First-principles data

gaseous WF, name: tungsten monofluoride | r2SCAN-D4//ωB97X-D3(BJ) | quartet-state electronic energy with respect to the sextet state: 0.57 eV
the gas-phase reaction GaCl2(iPr-amd) → GaCl2 + iPr-amd, iPr-amd: N,N'-diisopropylacetamidinato | ωB97M(2)//PBE0-D3(BJ) (remark: not checked against measurements) | DH_298 (bond dissociation enthalpy): 426.7 kJ/mol
acid hydrolysis of the Si–N bond in the silicon nitride cluster model Si(OH)3-NH2 by H3O⁺ in aqueous solution, associative pathway, 3 additional explicit waters, etchant concentration 1 mol/L | r2SCAN-D4/SMD//B3LYP-D4 (remark: this method missed its lab check) | Gibbs free energy of the reactant complex relative to the separated reactants at 25 °C: -14.9 kJ/mol | free energy of the Si–O bond-forming transition state TS1 relative to the isolated reactants at 25 °C: -3.2 kJ/mol | Gibbs energy change from the separated reactants to the first intermediate (adduct) at 25 °C: -16.2 kJ/mol | ΔG(IM2) relative to isolated reactants (adduct, T = 25 °C): -7.2 kJ/mol | G_rel of the 3rd TS (Si-N bond-breaking step, T = 25 °C, zero at isolated reactants): 7.6 kJ/mol | G(product complex) − G(separated reactants) at 25 °C: -74.8 kJ/mol
tetragonal (P42/nmc) Hf0.5Zr0.5O2 with Mg on 3.12% of the cation sites and compensating vacancies on 1.56% of the O sites, clamped to the polar phase's (111) plane at -1% biaxial strain, in its own lowest orientation, one quasi-random Zr16Hf15MgO63 cell | HSE06 on r2SCAN+rVV10 geometries (remark: the same calculation in r2SCAN+rVV10 missed its lab check; the tetragonal cell is distorted, and is tetragonal only on average) | total energy difference with respect to the Pca2_1 ferroelectric film: 29.9 meV per formula unit
SiCl4 adsorbed on Si-terminated NbSi2(10-12) | rev-vdW-DF2 | maximum Cl-Si bond length within the adsorbate: 2.04 Å
rhenium–bismuth neutral-atom pair in isolation, zero of energy at infinitely separated atoms, lowest electronic state obtained | scalar-relativistic PBE0 (remark: not checked against measurements) | interatomic potential energy U(r) at r = 0.45 Å: 8135.1 eV | interatomic potential energy U(r) at r = 0.5 Å: 5642.8 eV | interatomic potential energy U(r) at r = 0.6 Å: 2932.7 eV | interatomic potential energy U(r) at r = 0.7 Å: 1642.6 eV | interatomic potential energy U(r) at r = 0.8 Å: 962.0 eV | interatomic potential energy U(r) at r = 0.9 Å: 584.5 eV
α-cristobalite SiO2(101) with 4.9 single silanols per nm², etch step (*CH2)2(*O)SiF + H(g) → (*CH2)(*O)SiF• + *CH3 (H• breaking the Si-C back bond, from the C side; CH2 in place of two of the site's O neighbours), 1.63 nm² cell | ωB97M-V//r2SCAN+rVV10 with a CCSD(T) cluster correction (remark: this method missed its lab check on barriers; semilocal DFT tends to lower or remove radicals' barriers) | intrinsic activation energy (relative to the adsorbed reactant): 1.42 eV | ETS relative to the separated reactants: 1.43 eV | highest overall barrier between any state and a later state on the energy profile: 1.43 eV
tetragonal P42/nmc ZrO2 with Ce substituting 6.25% of the cations, epitaxial constraint: polar phase (111), biaxial strain +3%, orientation of lowest energy for this phase, 1 SQS, Zr30Ce2O64 | r2SCAN meta-GGA (remark: the same calculation in r2SCAN+rVV10 missed its lab check; the tetragonal cell is distorted, and is tetragonal only on average) | tr(ε^S)/3 (static, relative): 33.4 | out-of-plane static permittivity at fixed strain, fourfold axis about 55° from the film normal: 27.9 | smallest principal component of the clamped static dielectric tensor: 21.1 | intermediate principal static dielectric constant (strain-clamped): 32.4 | maximum principal value of the clamped static dielectric tensor (constant strain): 46.8